Computed values

BiIn₂Te₃ (P3̄m1) / r2SCAN+rVV10 / intraband plasma frequency for a-axis polarisation 4.08 eV / intraband plasma frequency for b-axis polarisation 4.08 eV / intraband plasma frequency for c-axis polarisation 4.20 eV / largest principal plasma frequency 4.20 eV
CaPt₃Ge (P4mm) / r2SCAN+rVV10 / intraband plasma frequency for a-axis polarisation 4.21 eV / intraband plasma frequency for b-axis polarisation 4.21 eV / intraband plasma frequency for c-axis polarisation 5.15 eV / largest principal plasma frequency 5.15 eV
InZr₄Se₈ (R3̄m) / r2SCAN+rVV10 / intraband plasma frequency for a-axis polarisation 2.36 eV / intraband plasma frequency for b-axis polarisation 2.36 eV / intraband plasma frequency for c-axis polarisation 0.75 eV / largest principal plasma frequency 2.36 eV
HgSn₂Bi₂ (I4/mmm) / r2SCAN+rVV10 / intraband plasma frequency for a-axis polarisation 4.55 eV / intraband plasma frequency for b-axis polarisation 4.55 eV / intraband plasma frequency for c-axis polarisation 3.21 eV / largest principal plasma frequency 4.55 eV
CsSn6Te8 (P-3) / r2SCAN+rVV10 / intraband plasma frequency for a-axis polarisation 1.29 eV / intraband plasma frequency for b-axis polarisation 1.29 eV / intraband plasma frequency for c-axis polarisation 2.45 eV / largest principal plasma frequency 2.45 eV
Na₂N₂F (R3̄m) / r2SCAN+rVV10 / intraband plasma frequency for a-axis polarisation 2.83 eV / intraband plasma frequency for b-axis polarisation 2.83 eV / intraband plasma frequency for c-axis polarisation 0.53 eV / largest principal plasma frequency 2.83 eV
NaPb4S5 (Immm) / r2SCAN+rVV10 / intraband plasma frequency for a-axis polarisation 2.02 eV / intraband plasma frequency for b-axis polarisation 3.41 eV / intraband plasma frequency for c-axis polarisation 1.58 eV / largest principal plasma frequency 3.41 eV
NaSn₃Se₄ (Cmmm) / r2SCAN+rVV10 / intraband plasma frequency for a-axis polarisation 2.91 eV / intraband plasma frequency for b-axis polarisation 2.60 eV / intraband plasma frequency for c-axis polarisation 3.02 eV / largest principal plasma frequency 3.02 eV
TiTaSe (P4/nmm) / r2SCAN+rVV10 / intraband plasma frequency for a-axis polarisation 4.43 eV / intraband plasma frequency for b-axis polarisation 4.43 eV / intraband plasma frequency for c-axis polarisation 1.14 eV / largest principal plasma frequency 4.43 eV
Ba₂RhCu (P6₃/mmc) / r2SCAN+rVV10 / intraband plasma frequency for a-axis polarisation 1.76 eV / intraband plasma frequency for b-axis polarisation 1.76 eV / intraband plasma frequency for c-axis polarisation 2.51 eV / largest principal plasma frequency 2.51 eV
LaNb₂O₆ (C2/m) / r2SCAN / intraband plasma frequency for a-axis polarisation 0.65 eV / intraband plasma frequency for b-axis polarisation 3.73 eV / intraband plasma frequency for c-axis polarisation 0.29 eV
ScInSn (Cmcm) / r2SCAN+rVV10 / intraband plasma frequency for a-axis polarisation 4.02 eV / intraband plasma frequency for b-axis polarisation 4.02 eV / intraband plasma frequency for c-axis polarisation 6.00 eV / largest principal plasma frequency 6.00 eV
HgGeS (Pmmn) / r2SCAN+rVV10 / intraband plasma frequency for a-axis polarisation 1.33 eV / intraband plasma frequency for b-axis polarisation 1.07 eV / intraband plasma frequency for c-axis polarisation 0.98 eV / largest principal plasma frequency 1.33 eV
In₃Se₂S₂ (R3̄m) / r2SCAN+rVV10 / intraband plasma frequency for a-axis polarisation 4.08 eV / intraband plasma frequency for b-axis polarisation 4.08 eV / intraband plasma frequency for c-axis polarisation 1.13 eV / largest principal plasma frequency 4.08 eV
Ba₂Ti₅O₉ (P4/mmm) / r2SCAN+rVV10 / intraband plasma frequency for a-axis polarisation 1.48 eV / intraband plasma frequency for b-axis polarisation 1.48 eV / intraband plasma frequency for c-axis polarisation 1.05 eV / largest principal plasma frequency 1.48 eV
Ba₂Bi₃ (Immm) / r2SCAN+rVV10 / intraband plasma frequency for a-axis polarisation 2.86 eV / intraband plasma frequency for b-axis polarisation 5.70 eV / intraband plasma frequency for c-axis polarisation 1.04 eV / largest principal plasma frequency 5.70 eV